{"formula": "VAuGa", "sg": "P4/nmm", "xc": "DFT (r2SCAN)", "number of 4p electrons per gallium atom in filled states": 2.5, "occupied Ga 4p band centre relative to EF [eV]": -3.78}
{"formula": "SrBiRuO6", "sg": "P-31c", "xc": "DFT (r2SCAN)", "number of 6s electrons per bismuth atom in filled states": 1.1, "occupied Bi 6s band center relative to the valence band maximum [eV]": -9.02, "number of 6p electrons per bismuth atom in filled states": 1.1, "occupied Bi 6p band center relative to the valence band maximum [eV]": -4.45, "number of 4d electrons per ruthenium atom in filled states": 5.5, "occupied Ru 4d band center relative to the valence band maximum [eV]": -4.09}
{"formula": "Rb3TlIn2O6", "sg": "C2/m", "xc": "DFT (r2SCAN)", "number of 4p electrons per rubidium atom in filled states": 5.9, "occupied Rb 4p band center relative to the valence band maximum [eV]": -9.99, "number of 6s electrons per thallium atom in filled states": 0.8, "occupied Tl 6s band center relative to the valence band maximum [eV]": -4.76, "number of 6p electrons per thallium atom in filled states": 0.8, "occupied Tl 6p band center relative to the valence band maximum [eV]": -2.18}
{"formula": "La2Ir4AuAs3", "sg": "P-4m2", "xc": "DFT (r2SCAN)", "number of 5d electrons per gold atom in filled states": 9.5, "occupied Au 5d band centre relative to EF [eV]": -5.11, "number of 4s electrons per arsenic atom in filled states": 1.5, "occupied As 4s band centre relative to EF [eV]": -12.39, "number of 4p electrons per arsenic atom in filled states": 3.4, "occupied As 4p band centre relative to EF [eV]": -4.99}